Computed values

1. monoclinic KB5O7(OH)2·H2O [P21/c]: r2SCAN+rVV10 layer exfoliation energy 37.8 meV/Å^2, exfoliation energy per atom 39 meV per atom, monolayer E_vac − E_VBM 7.30 eV, monolayer electron affinity 0.85 eV
2. hexagonal In2Ta3Se6 [P-6m2]: r2SCAN+rVV10 layer exfoliation energy 17.5 meV/Å^2, exfoliation energy per atom 17 meV per atom, exfoliation energy for a more favorable stacking order 26.2 meV/Å^2, single-layer electronic density of states at the Fermi energy 0.29 per eV per atom, monolayer work function 5.50 eV
3. BiScBr6 [C2]: r2SCAN+rVV10 layer exfoliation energy 10.9 meV/Å^2, exfoliation energy per atom 57 meV per atom, monolayer E_vac − E_VBM 7.37 eV, monolayer electron affinity 3.86 eV
4. rhombohedral HgSnSe [R3m]: r2SCAN+rVV10 layer exfoliation energy 15.5 meV/Å^2, exfoliation energy per atom 63 meV per atom, exfoliation energy for a more favorable stacking order 26.2 meV/Å^2, vacuum level shift ΔE_vac across the layer 0.90 eV, layer thickness between outermost atomic planes 4.96 Å
5. Ni(ClO4)2 [R-3]: r2SCAN+rVV10 layer exfoliation energy 12.1 meV/Å^2, exfoliation energy per atom 21 meV per atom, monolayer E_vac − E_VBM 8.60 eV, monolayer electron affinity 5.47 eV
6. orthorhombic BaZnAl [Cmcm]: r2SCAN+rVV10 layer exfoliation energy 27.0 meV/Å^2, exfoliation energy per atom 83 meV per atom, exfoliation energy for a more favorable stacking order 33.0 meV/Å^2, single-layer electronic density of states at the Fermi energy 0.62 per eV per atom, monolayer work function 2.39 eV
7. rhombohedral Zr3VS8 [R-3m]: r2SCAN+rVV10 layer exfoliation energy 16.8 meV/Å^2, exfoliation energy per atom 63 meV per atom, exfoliation energy for a more favorable stacking order 19.3 meV/Å^2, M_tot (monolayer) 1 μB per formula unit, layer thickness between outermost atomic planes 2.95 Å, monolayer strain on release from the crystal 0.0 %
8. tetragonal Ba2Ir2SnSi [P4mm]: r2SCAN+rVV10 layer exfoliation energy 38.2 meV/Å^2, exfoliation energy per atom 115 meV per atom, single-layer electronic density of states at the Fermi energy 0.78 per eV per atom, vacuum level shift ΔE_vac across the layer 0.07 eV, M_tot (monolayer) 0.87 μB per formula unit
9. monoclinic NiP2Se6 [C2]: r2SCAN+rVV10 layer exfoliation energy 17.8 meV/Å^2, exfoliation energy per atom 63 meV per atom, monolayer E_vac − E_VBM 5.84 eV, monolayer electron affinity 5.30 eV
10. tetragonal Cu2TaSe4 [P-42m]: r2SCAN+rVV10 layer exfoliation energy 19.0 meV/Å^2, exfoliation energy per atom 88 meV per atom, single-layer electronic density of states at the Fermi energy 0.47 per eV per atom, monolayer work function 5.75 eV
11. monoclinic SnI2O6F2 [P21]: r2SCAN+rVV10 layer exfoliation energy 29.0 meV/Å^2, exfoliation energy per atom 85 meV per atom, monolayer E_vac − E_VBM 7.63 eV
12. trigonal Nb2CSe2 [P-3m1]: r2SCAN+rVV10 layer exfoliation energy 25.6 meV/Å^2, exfoliation energy per atom 49 meV per atom, single-layer electronic density of states at the Fermi energy 0.18 per eV per atom, monolayer work function 5.27 eV, layer thickness between outermost atomic planes 5.90 Å
13. triclinic TlPdH2F8 [P-1]: r2SCAN+rVV10 layer exfoliation energy 20.5 meV/Å^2, exfoliation energy per atom 64 meV per atom, monolayer E_vac − E_VBM 8.02 eV
14. triclinic C2H7GdO8S [P-1]: r2SCAN+rVV10 layer exfoliation energy 31.0 meV/Å^2, exfoliation energy per atom 36 meV per atom, exfoliation energy of the unrelaxed monolayer 46.4 meV/Å^2, monolayer E_vac − E_VBM 6.91 eV
15. monoclinic Ta2PtTe6 [C2/m]: r2SCAN+rVV10 layer exfoliation energy 22.7 meV/Å^2, exfoliation energy per atom 92 meV per atom, single-layer electronic density of states at the Fermi energy 0.20 per eV per atom, VB–CB overlap (monolayer) 0.63 eV, monolayer work function 4.75 eV
16. rhombohedral CaPb3Br8 [R-3m]: r2SCAN+rVV10 layer exfoliation energy 10.6 meV/Å^2, exfoliation energy per atom 59 meV per atom, monolayer E_vac − E_VBM 7.26 eV
17. rhombohedral Sb2Te2Se [R3m]: r2SCAN+rVV10 layer exfoliation energy 21.5 meV/Å^2, exfoliation energy per atom 66 meV per atom, vacuum level shift ΔE_vac across the layer 0.57 eV, layer thickness between outermost atomic planes 7.26 Å
18. LiYBr4 [P2/m]: r2SCAN+rVV10 layer exfoliation energy 11.1 meV/Å^2, exfoliation energy per atom 51 meV per atom, exfoliation energy for a more favorable stacking order 11.4 meV/Å^2, monolayer E_vac − E_VBM 7.58 eV
19. triclinic CAs2O5 [P1]: r2SCAN+rVV10 layer exfoliation energy 41.8 meV/Å^2, exfoliation energy per atom 149 meV per atom, exfoliation energy of the unrelaxed monolayer 57.8 meV/Å^2, vacuum level shift ΔE_vac across the layer 3.61 eV
20. hexagonal CaNi [P63/mmc]: r2SCAN+rVV10 layer exfoliation energy 55.8 meV/Å^2, exfoliation energy per atom 185 meV per atom, single-layer electronic density of states at the Fermi energy 0.66 per eV per atom, monolayer work function 3.02 eV, M_tot (monolayer) 0.36 μB per formula unit
21. Bi3SbS6 [P21/m]: r2SCAN+rVV10 layer exfoliation energy 50.2 meV/Å^2, exfoliation energy per atom 117 meV per atom, exfoliation energy of the unrelaxed monolayer 77.8 meV/Å^2
22. CuSe2Br [P21/c]: r2SCAN+rVV10 layer exfoliation energy 17.6 meV/Å^2, exfoliation energy per atom 83 meV per atom, monolayer E_vac − E_VBM 5.67 eV, monolayer electron affinity 4.70 eV
23. triclinic CrNb2Se6 [P-1]: r2SCAN+rVV10 layer exfoliation energy 20.5 meV/Å^2, exfoliation energy per atom 73 meV per atom, exfoliation energy for a more favorable stacking order 22.1 meV/Å^2, single-layer electronic density of states at the Fermi energy 0.18 per eV per atom, monolayer work function 5.27 eV
24. monoclinic CrPSe4 [C2/m]: r2SCAN+rVV10 layer exfoliation energy 17.8 meV/Å^2, exfoliation energy per atom 65 meV per atom, monolayer E_vac − E_VBM 5.62 eV, monolayer electron affinity 4.89 eV
25. PuS2I2 [C2/m]: r2SCAN+rVV10 layer exfoliation energy 11.9 meV/Å^2, exfoliation energy per atom 58 meV per atom, exfoliation energy for a more favorable stacking order 12.8 meV/Å^2
26. Ba7SrPt3 [Cm]: r2SCAN+rVV10 layer exfoliation energy 33.4 meV/Å^2, exfoliation energy per atom 214 meV per atom, exfoliation energy for a more favorable stacking order 34.0 meV/Å^2, single-layer electronic density of states at the Fermi energy 0.78 per eV per atom, vacuum level shift ΔE_vac across the layer 0.03 eV
27. orthorhombic C4H6CuO5 [Pmn21]: r2SCAN+rVV10 layer exfoliation energy 19.0 meV/Å^2, exfoliation energy per atom 28 meV per atom, monolayer E_vac − E_VBM 6.04 eV, monolayer electron affinity 4.32 eV
28. rhombohedral NiMnTeS [R3m]: r2SCAN+rVV10 layer exfoliation energy 24.2 meV/Å^2, exfoliation energy per atom 79 meV per atom, single-layer electronic density of states at the Fermi energy 0.39 per eV per atom, vacuum level shift ΔE_vac across the layer 0.63 eV, M_tot (monolayer) 3.5 μB per formula unit
29. SrSnBr4 [C2/m]: r2SCAN+rVV10 layer exfoliation energy 9.9 meV/Å^2, exfoliation energy per atom 56 meV per atom, exfoliation energy for a more favorable stacking order 10.6 meV/Å^2
30. rhombohedral Sr2NiRh [R3m]: r2SCAN+rVV10 layer exfoliation energy 39.0 meV/Å^2, exfoliation energy per atom 146 meV per atom, single-layer electronic density of states at the Fermi energy 0.51 per eV per atom, monolayer work function 2.79 eV, layer thickness between outermost atomic planes 3.76 Å
31. triclinic C4H10N4Na2O7 [P-1]: r2SCAN+rVV10 layer exfoliation energy 21.3 meV/Å^2, exfoliation energy per atom 21 meV per atom, monolayer E_vac − E_VBM 4.85 eV, monolayer electron affinity 1.67 eV
32. monoclinic C24H30CdN4O10S2 [C2]: r2SCAN+rVV10 layer exfoliation energy 12.9 meV/Å^2, exfoliation energy per atom 9 meV per atom, monolayer E_vac − E_VBM 6.41 eV, monolayer electron affinity 2.09 eV, layer thickness between outermost atomic planes 14.53 Å